| compound | system | theory | remark | ¹⁷O quadrupolar coupling constant C_Q [MHz] |
|---|---|---|---|---|
| amorphous InGaZnO4 (cooled at 270 K/ps) | O atom (bonded to 1 In and 2 Ga at 1.92 to 2.17 Å), defect-free, quenched sample 8 | HSE06 on r2SCAN geometries | such values missed their lab check; a learned potential made the glass | 3.24 |